| formula | symmetry | system | functional | remark | result |
|---|---|---|---|---|---|
| AlB2P2As(100) | I-4m2, No. 119 | film 5.2 angstroms in thickness | PBEsol+D3(BJ) | doubtful: the cell's symmetry or starting geometry may have kept it from a lower structure | E_vac − EF 5.21 eV |
| Zn3STe2 | C222 | neutral Te-on-Zn antisite (next to 2 S and 2 Te), 24-atom cell | HSE06 | - | average displacement of first-nearest-neighbor atoms away from the defect site 0.327 Å; maximum change in position of a host atom 0.850 Å |